First-principles data

Q: What does r²SCAN give for a (0 0 1)-oriented O4 W1 Zn1 surface [P2_1/c, monoclinic] (7.7 Å thin film)?
A: The electron affinity is 4.88 eV.

Task: estimate the HSE06 result for a (1 0 0)-oriented Au1 S4 V2 surface [Imm2, orthorhombic] (7.8 Å thin film).
Answer: density of states within about 0.2 eV of the Fermi level 0.259 states/eV per atom

Task: estimate the optB88-vdW result for a neutral Tl vacancy (site 1 of 2) in KScTl2I6 [R3] (30-atom cell) (remark: doubtful: the moment doesn't fit the electron count, so bands are partly filled on this k-mesh).
Answer: net spin moment of the cell 0.847 μB and largest spin moment on one atom 0.142 μB

Task: estimate the HSE06 result for Ga1 Ge1 La1 [P3m1, trigonal].
Answer: theoretical gap between filled and empty levels 0.000 eV

Q: What does LAK give for an Au atom occupying a Cu lattice site (AuCu) (site 1 of 3) in Cu9 Mg2 Y1 [R-3m, rhombohedral] (11.1% Au doping)?
A: The density of states within about 0.4 eV of the Fermi level is 0.421 states/eV per atom.

Q: What does r²SCAN give for a Mg atom occupying an In lattice site (MgIn) (site 5 of 5) in Al2 As4 In5 N3 [R3m, rhombohedral] (1 of 15 replaced)?
A: The lattice constant a is 3.847 Å, the lattice constant c is 67.67 Å, the mean distance from the doped site to its nearest neighbour is 1.992 Å and the change in volume per atom is -1.300 %.

Q: What does LDA give for a Cl atom occupying a Te lattice site (ClTe) (site 6 of 8) in Cd3 Te8 Zn5 [Cm, monoclinic] (1 of 24 replaced) (remark: doubtful: it includes the strain energy of another functional's geometry)?
A: The substitution energy is 0.03 eV.

Task: estimate the GGA-PBEsol result for a neutral Ag vacancy (site 1 of 5) in Ag12InAl3 [P4/mmm] (32-atom cell, from the pure elements).
Answer: formation energy 0.62 eV